First-principles data

| formula | space group | system | method | remark | result | expt. |
|---|---|---|---|---|---|---|
| SnMoS4 | P-6m2 | +1.5% biaxial strain in the (0001) plane | PBE+D3(BJ) | - | softest optical mode frequency at q = 0 (negative if unstable) 16.13 cm-1 | - |
| Co$_3$PdB$_2$ | Fmm2 | ferromagnetic order | GGA-PBEsol | - | electronic DOS in a window of about ±0.4 eV centered on the Fermi energy 1.035 states/eV per atom; spin polarization ratio near the Fermi energy -55.46 %; maximum atom-resolved spin moment 1.075 μ_B | - |
| trigonal Te | P3221 | -0.8% uniaxial strain along [1-100] | GGA-PBEsol | - | unit-cell edge length a 4.290 Å; length of lattice vector c 5.975 Å; theoretical density 6.641 g/cm^3; mean nearest-neighbour distance 2.912 Å; shortest Te–neighbor distance in the first coordination shell 2.912 Å; longest Te–neighbour distance in the first coordination sphere 2.914 Å | unstrained Te (A8, P3121): a = 4.46, c = 5.93 Å; unstrained Te (hexagonal chains, P3121): density 6.25 g/cm³ (298 K) |
| Pb$_4$S$_3$Se | Cmmm | +1.5% biaxial strain parallel to (001) | GGA-PBE | without LO-TO splitting | highest optical phonon frequency at Γ 208 cm-1 | - |
| FePtSb | P-62m | at 6 GPa | LAK | - | calculated band gap E$_g$ 0.0 eV | - |
| FeCo$_4$Ni$_3$ | P3m1 | - | PET-OMat-S (machine-learned potential) | - | C$_{44}$ 69.96 GPa; VRH Poisson's ratio 0.275; v$_L$ (polycrystal) 5.489 km/s; speed of sound (shear waves, polycrystal) 3.058 km/s; Debye characteristic temperature from elastic data 458.7 K | - |
| cubic CaTiO$_3$ | Pm-3m | - | GLLB-SC | - | CBM effective mass 0.72 m₀ | - |
| Na$_3$AsP$_2$H$_{18}$ | P-3m1 | -1.5% biaxial strain parallel to (10-10) | GGA-PBE | - | length of lattice vector c 5.998 Å; theoretical density 1.695 g/cm^3; mean nearest-neighbour distance 1.655 Å; shortest As–neighbor distance in the first coordination shell 1.633 Å; longest As–neighbour distance in the first coordination sphere 1.634 Å | - |
| Sc$_3$CoB$_2$C$_2$ | Imm2 | +1% biaxial strain parallel to (010) | LDA | - | electronic DOS in a window of about ±0.2 eV centered on the Fermi energy 0.649 states/eV per atom | - |
| ZrSnS$_3$Se | P3m1 | +0.75% biaxial strain parallel to (0001) | LDA | - | calculated band gap E$_g$ 0.4 eV | - |
| tetragonal perovskite PbVO$_3$ | - | magnetic moments reversed on every other (100) plane | r²SCAN | - | calculated band gap E$_g$ 0.8 eV | - |
| SnGeSb$_4$Se$_8$ | Cm | -1.5% biaxial strain parallel to (010) | GGA-PBEsol | - | strain energy 3.952 meV atom⁻¹; half-trace of the in-plane stress tensor (compression negative) -1.491 GPa | - |